Computed values

Compound & System & Functional & Remark & Lower limit of log10 of the uptake-rate selectivity for H-terminated SiGe over SiOCH at 150 °C & Upper bound on the difference in log10 uptake rate at 150 °C (H-terminated SiGe minus SiOCH) \\
\hline
Si0.5Ge0.5(100)-(2×1), with one H on each dimer atom versus methylated amorphous SiO2 (a model of SiOCH), with 2.8 Si-CH3 and 1.4 OH per nm² & initial uptake of bis(ethylcyclopentadienyl)ruthenium with no inhibitor, precursor pressure at the surface 10 Pa & transition-state theory on optB88-vdW//r²SCAN+rVV10 (no better than guessing on published processes) & r2SCAN+rVV10 missed its lab check on sticking probabilities; first steps on ideal surfaces, not a film's selectivity; one patch of a glass that a learned potential made; the limits are for a further step that takes 1 s or no time; the slab may have a lower form; this approach missed its lab check on selectivity; uptake on SiOCH may be too high & -3.3 & 0.4 \\